1. amorphous SiO2 with 4.1 OH/nm², reaction [C5H9O2]* + MoO2Cl2 → Cl* + [C5H9O2]MoO2Cl at a full inhibitor layer of pivalic acid (bound by tBuCOOH + OH* → C5H9O2* + H2O; 2.8 per nm²), less one molecule per cell,, 1.45 nm² cell, gas at 10 Pa: transition-state theory on optB88-vdW//r2SCAN+rVV10 (remark: not checked against measurements; one patch of a glass that a learned potential made; the slab has a lower form; with estimated vibrations) log10 of the net turnover frequency in s⁻¹ at 250 °C, neglecting competing reactions -9.9, log10 of the net turnover frequency in s⁻¹ at 400 °C, neglecting competing reactions -7.9, log10 of the net turnover frequency in s⁻¹ at 550 °C, neglecting competing reactions -6.7